Simulation summary

Calculations on Zr diffusing by the vacancy mechanism in VN (vanadium nitride) (P-6m2) (V-site substitutional–vacancy pair, vacancy also on the V site) with r2SCAN meta-GGA (remark: this method missed its lab check; a structure wasn't relaxed in its final electronic state) yield an activation energy of diffusion at a fixed vacancy concentration of 1.70 eV.

Calculations on Na migration by the vacancy mechanism in OsAl (Pm-3m) (on Os's site, paired with a vacancy of Os) with r2SCAN meta-GGA (remark: this method missed its lab check; an upper bound) yield an activation energy of diffusion at a fixed vacancy concentration of 2.56 eV.

With PBEsol on r2SCAN geometries, we obtain for La diffusing by the vacancy mechanism in RhSi (rhodium silicide) (Pnma) (substitutional on the Si site, paired with a Si vacancy, b < a < c setting) (remark: the same calculation in r2SCAN missed its lab check; may not be converged with the cell's size) an activation energy of diffusion at a fixed vacancy concentration of 0.24 eV.

With RPBE on r2SCAN geometries, we obtain for Au diffusing by the vacancy mechanism in MoP (molybdenum phosphide) (P-6m2) (Mo-site substitutional–vacancy pair, vacancy also on the Mo site) (remark: the same calculation in r2SCAN missed its lab check; a structure wasn't relaxed in its final electronic state; a saddle isn't fully relaxed) an activation energy of diffusion at a fixed vacancy concentration of 3.39 eV.

Calculations on Sc diffusing by the vacancy mechanism in Nb₂N (diniobium nitride) (P-31m) (Nb-site substitutional–vacancy pair, vacancy also on the Nb site) with r2SCAN meta-GGA (remark: this method missed its lab check) yield an activation energy of diffusion at a fixed vacancy concentration of 3.20 eV.

With RPBE on r2SCAN geometries, we obtain for Ge diffusing by the vacancy mechanism in NbC (niobium carbide) (Fm-3m) (Nb-site substitutional–vacancy pair, vacancy also on the Nb site) (remark: the same calculation in r2SCAN missed its lab check; the ideal crystal is unstable in this method) an activation energy of diffusion at a fixed vacancy concentration of 4.05 eV.

With r2SCAN meta-GGA, we obtain for Li diffusing by the vacancy mechanism in RuSi (ruthenium monosilicide) (Pm-3m) (Ru-site substitutional–vacancy pair, vacancy also on the Ru site) (remark: this method missed its lab check; an upper bound; sensitive to the numerical settings) an activation energy of diffusion at a fixed vacancy concentration of 3.87 eV.

Calculations on Cr diffusing by the vacancy mechanism in HfN (hafnium nitride) (Fm-3m) (Hf-site substitutional–vacancy pair, vacancy also on the Hf site) with r2SCAN meta-GGA (remark: this method missed its lab check) yield an activation energy of diffusion at a fixed vacancy concentration of 3.53 eV.

Calculations on Ni diffusing by the vacancy mechanism in AlSc (Pm-3m) (Al-site substitutional–vacancy pair, vacancy also on the Al site) with r2SCAN meta-GGA (remark: this method missed its lab check; the whole cell distorts, so it may depend on the cell's size) yield an activation energy of diffusion at a fixed vacancy concentration of 2.29 eV.

Calculations on Sn migration by the vacancy mechanism in RuTi (Pm-3m) (on Ti's site, paired with a vacancy of Ti) with r2SCAN meta-GGA (remark: this method missed its lab check; an upper bound) yield an activation energy of diffusion at a fixed vacancy concentration of 2.57 eV.

With r2SCAN meta-GGA, we obtain for Na migration by the vacancy mechanism in ZrSi2 (Cmcm) (on Si's site, paired with a vacancy of Si, axes c < a < b) (remark: this method missed its lab check) an activation energy of diffusion at a fixed vacancy concentration of 1.29 eV.

Calculations on Ta migration by the vacancy mechanism in HfC (Fm-3m) (on Hf's site, paired with a vacancy of Hf) with PBEsol on r2SCAN geometries (remark: the same calculation in r2SCAN missed its lab check) yield an activation energy of diffusion at a fixed vacancy concentration of 6.26 eV.

With PBEsol on r2SCAN geometries, we obtain for K migration by the vacancy mechanism in Al3Sc (Pm-3m) (on Al's site, paired with a vacancy of Al) (remark: the same calculation in r2SCAN missed its lab check) an activation energy of diffusion at a fixed vacancy concentration of 0.80 eV.

With PBEsol on r2SCAN geometries, we obtain for Li diffusing by the vacancy mechanism in TaB₂ (tantalum diboride) (P6/mmm) (Ta-site substitutional–vacancy pair, vacancy also on the Ta site) (remark: the same calculation in r2SCAN missed its lab check) an activation energy of diffusion at a fixed vacancy concentration of 6.37 eV.

Calculations on Ir diffusing by the vacancy mechanism in NbN (niobium nitride) (P-6m2) (Nb-site substitutional–vacancy pair, vacancy also on the Nb site) with r2SCAN meta-GGA (remark: this method missed its lab check) yield an activation energy of diffusion at a fixed vacancy concentration of 1.86 eV.

Calculations on Re diffusing by the vacancy mechanism in Al₃Ru₂ (I4/mmm) (Ru-site substitutional–vacancy pair, vacancy also on the Ru site) with PBEsol on r2SCAN geometries (remark: the same calculation in r2SCAN missed its lab check) yield an activation energy of diffusion at a fixed vacancy concentration of 2.76 eV.

Calculations on Zn diffusing by the vacancy mechanism in NbAl₃ (niobium trialuminide) (I4/mmm) (Al-site substitutional–vacancy pair, vacancy also on the Al site) with RPBE on r2SCAN geometries (remark: the same calculation in r2SCAN missed its lab check) yield an activation energy of diffusion at a fixed vacancy concentration of 1.10 eV.

With optB86b-vdW on r2SCAN geometries, we obtain for Ti diffusing by the vacancy mechanism in RuAl (ruthenium aluminide) (Pm-3m) (from substitutional Ti on the Ru sublattice plus an Ru vacancy, the most stable pair having Ti on an Al site) (remark: the same calculation in r2SCAN missed its lab check; an upper bound) an activation energy of diffusion at a fixed vacancy concentration of 1.93 eV.

Calculations on Mn diffusing by the vacancy mechanism in ZrC (zirconium carbide) (Fm-3m) (Zr-site substitutional–vacancy pair, vacancy also on the Zr site) with r2SCAN meta-GGA (remark: this method missed its lab check; a lower path may be missing) yield an activation energy of diffusion at a fixed vacancy concentration of 3.72 eV.

With r2SCAN meta-GGA, we obtain for Pt migration by the vacancy mechanism in NbB2 (P6/mmm) (on Nb's site, paired with a vacancy of Nb) (remark: this method missed its lab check; the ideal crystal is unstable in this method) an activation energy of diffusion at a fixed vacancy concentration of 4.44 eV.

Calculations on Ca diffusing by the vacancy mechanism in CuAl₂ (copper dialuminide) (I4/mcm) (Al-site substitutional–vacancy pair, vacancy also on the Al site) with optB86b-vdW on r2SCAN geometries (remark: the same calculation in r2SCAN missed its lab check; an upper bound) yield an activation energy of diffusion at a fixed vacancy concentration of 0.44 eV.

With PBEsol on r2SCAN geometries, we obtain for Mn migration by the vacancy mechanism in MoSi2 (I4/mmm) (on Mo's site, paired with a vacancy of Mo) (remark: the same calculation in r2SCAN missed its lab check; may not be converged with the cell's size; an upper bound; a lower path may be missing) an activation energy of diffusion at a fixed vacancy concentration of 6.06 eV.

With optB86b-vdW on r2SCAN geometries, we obtain for Sn diffusing by the vacancy mechanism in Mo₂C (dimolybdenum carbide) (Pbcn) (on the Mo site, paired with a V_Mo, axes a < c < b) (remark: the same calculation in r2SCAN missed its lab check) an activation energy of diffusion at a fixed vacancy concentration of 2.39 eV.

With PBEsol on r2SCAN geometries, we obtain for Ge diffusing by the vacancy mechanism in MoC (molybdenum monocarbide) (P-6m2) (C-site substitutional–vacancy pair, vacancy also on the C site) (remark: the same calculation in r2SCAN missed its lab check) an activation energy of diffusion at a fixed vacancy concentration of 2.50 eV.